* ordered Cs₀.₂₅K₀.₂₅Na₀.₅CdP in I4mm, on the lattice of CsKNa2Mg4P4: LAK computed band gap Eg 0.97 eV
* CuCdAlSe₃ in Cm: SOGGA11-X computed band gap Eg 3.28 eV
* Cs₂BaPb₂Te₄ in C2/m, +2.4% shear strain between [001] and [010]: GW (G₀W₀@HSE06) computed band gap Eg 1.68 eV
* Hf₈Cr in I4/mmm, on the lattice of Nb8Cr: DFT (PBEsol) computed band gap Eg 0.00 eV
* In₂Te₃ in Cmc2₁, +1% biaxial strain in the (001) plane: r2SCAN+D3(BJ) computed band gap Eg 0.47 eV [observed: unstrained In2Te3 (α, cubic, F-43m): band gap 1.02 eV]
* rock-salt GaTe: GW (G₀W₀@PBE) computed band gap Eg 0.00 eV [observed: GaTe (layered, C2/m): band gap 1.8 eV (0 K)]
* C₈H₁₀ in P2₁/c: DSH computed band gap Eg 7.11 eV
* Ru₆PtNi₂ in P3̄m1, at 3 GPa: HISS computed band gap Eg 0.00 eV
* Mn₂Ge in P6₃/mmc, spins ferromagnetic: PBEsol+SOC computed band gap Eg 0.00 eV
* ZrNbO₄ in I4̄m2: DFT (PBEsol) computed band gap Eg 0.00 eV
* WRh₂ in I4/mmm: AM05 computed band gap Eg 0.00 eV
* AuAgS₄ in P2/c: SCAN computed band gap Eg 0.78 eV